First-principles data

Formula  Symmetry  Functional  Result
Ba$_8$RhIn$_2$  C2/m, monoclinic  r²SCAN  NN Ba–Rh separation 3.05 angstrom; NN Ba–In separation 3.52 angstrom
Nb2Ru5Si  Pbam  r²SCAN  NN Ru–Si separation 2.51 angstrom; NN Nb–Ru separation 2.63 angstrom
Sc$_4$PtGeO  Cmcm, orthorhombic  r²SCAN  NN Sc–O separation 2.12 angstrom; NN Sc–Pt separation 2.56 angstrom; NN Sc–Ge separation 2.72 angstrom
Tl$_4$As$_2$O$_7$  P-3m1, trigonal  r²SCAN  NN As–O separation 1.67 angstrom; NN Tl–O separation 2.48 angstrom